Calculated properties

When the band of the scissor of NH2 bonded to Si (6 modes per cell) at the reacting site before the step N-MoF5* + N2H4 → N-MoF4(NHNH2)* + HF (earlier: MoF6 binds at N-H and loses F as HF; one surface proton had also moved) on β-Si$_3$N$_4$(0001) with surface densities of 6.0 nm⁻² for NH$_2$ and 6.0 nm⁻² for NH (cell covering 1.5 square nanometres) is calculated with DFT (PBEsol) (remark: not checked against measurements; rough, from few k-points), the total in-plane IR intensity per cell (both components added) is 44 km/mol.
When the gas-phase reaction Cu(nacnac)(CNMe) → Cu(nacnac) + CNMe (CNMe: methyl isocyanide, nacnac: N,N'-dimethyl-2,4-pentanediiminato) is calculated with a collision-limit estimate on ωB97M(2)//PBE0-D3(BJ) (remark: not checked against measurements), the upper limit of log10 k∞ (k∞ in s⁻¹) at 200 °C is -0.3 and the upper limit of log10 k∞ (k∞ in s⁻¹) at 300 °C is 2.8.
We ran DFT (r2SCAN) on diffusion of the pair of substitutional Mo and a vacancy on Ti sites along the (011) twin boundary in C54 TiSi2 (a, b, c in order of increasing length) (remark: not checked against measurements; a path might leave an antisite behind) and found that its activation energy for migration along [100] is 5.09 eV, its migration barrier along the easiest direction, referenced to bulk is -0.81 eV and its migration barrier in the easiest direction minus the bulk's, plus the segregation energy is -1.22 eV.
We ran r2SCAN+rVV10//rev-vdW-DF2 on the surface reaction WO(C$_2$H$_5$)F$_3$_ads → WOF$_3$_ads + C$_2$H$_5$_ads over W(110) (remark: this method puts whole depositions too far uphill) and found that its energy of reaction with all species adsorbed separately is -1.04 eV.
We ran HSE06 on r2SCAN geometries on KTaO$_3$ [Pm$\bar{3}$m] (cubic perovskite, uniaxial tensile stress along [100], all other stress components zero) (remark: past the first instability in r2SCAN; on a coarse k-mesh that may miss the band edges) and found that its E$_g$ at σ$_{max}$(r2SCAN) is 2.52 eV.
When Na on Ti's site in amorphous Ti38B25N37 (mean over sites) is calculated with PBEsol on r2SCAN geometries (remark: not checked against measurements; a learned potential made the glass; some hops don't start from their lowest state; only 1 site gave a value; sites were chosen for an easy hop of the host's atom), the binding energy with an adjacent titanium vacancy, positive when binding is favorable is -0.02 eV, the migration energy for exchange with a neighbouring Ti vacancy is 0.06 eV and the vacancy-assisted diffusion activation energy measured from the Ti self-diffusion value (difference of migration barriers, less the binding to the vacancy) is -1.48 eV.
We ran rev-vdW-DF2 on a bilayer of α-In2Se3-type Al2Te3 (fourfold side up) on α-In2Se3-type Al2Te3 (fourfold side down) sliding from AbBcA BaCcB to AbBcA CbAaC stacking (sites lettered from the bottom, anions in capitals) (remark: not checked against measurements) and found that its a (constrained to the monolayer lattice constant a$_{ML}$) is 4.094 Å, its Δ(V$_{vac}$,top − V$_{vac}$,bottom) is -113.0 mV, its reversible 2D polarisation P$_⊥$ (half the absolute change in perpendicular dipole moment per unit area) is 0.500 pC/m, its 2D elastic tensor component C$_{11}$ of one layer is 76.6 N/m and its 2D elastic tensor component C$_{12}$ of one layer is 26.4 N/m.
When the reaction OH* → H* + O* on Ru/Si-terminated CsCl-type RuSi(110) precovered with 12.3 Si per nm² (0.97 nm² cell) is calculated with r2SCAN+rVV10//rev-vdW-DF2 (remark: not checked against measurements), the energy of reaction with all species adsorbed separately is -1.42 eV.
We ran r2SCAN on r2SCAN+rVV10 geometries on a surface Ga atom (bonded to 3 O, and to O of the adsorbate; 0.2 Å below the adsorbate-free surface's top heavy atom) beside intact adsorbed MoO2Cl2 on bare β-Ga2O3(010) (coverage 0.73 per nm²) (remark: the surface is metastable, as it has a lower form; at best metastable, as a reacted form is lower) and found that its ground-state partial charge on Ga from Bader analysis is 1.90 e and its Bader charge of Ga with the core hole (hole charge included) is 2.31 e.
We ran r2SCAN on HSE06 geometries on the Li-Ag pair (Li$_{\mathrm{Zn}}$–Ag$_{\mathrm{Zn}}$) in ZnO (charge 0, spin 1, about Cs symmetry, nucleus: Zn with 4 O at 1.96 to 1.98 Å, 3.28 Å from the atom with the most spin, mean of 2 alike) and found that its eQV_zz/h (⁶⁷Zn) is 4.69 MHz and its N↑ − N↓ in the atom's Voronoi cell is 0.010 electrons.
When the reaction Mg* + TaF5(g) → [1 Ta in Mg's place, with 3 F adsorbed]* + MgF2(g) at a top Mg atom (originally bonded to 5 O) on clean MgO(100) (simulation cell with a 1.41 nm² cross-section parallel to the surface) is calculated with r2SCAN+rVV10 (remark: not checked against measurements), the energy change of the conversion reaction is 0.16 eV.
We ran G0W0@ωB97X-D3(BJ)//ωB97X-D3(BJ) on gaseous ZnMe2(PH3) (name: dimethyl(phosphine)zinc) (remark: not checked against measurements) and found that its E$_B$ of occupied level 8 (numbered from the HOMO, degenerate levels grouped) is 15.9 eV, its E$_B$ of occupied level 9 (numbered from the HOMO, degenerate levels grouped) is 16.1 eV, its E$_B$ of occupied level 10 (numbered from the HOMO, degenerate levels grouped) is 21.2 eV and its E$_B$ of occupied level 11 (numbered from the HOMO, degenerate levels grouped) is 21.5 eV.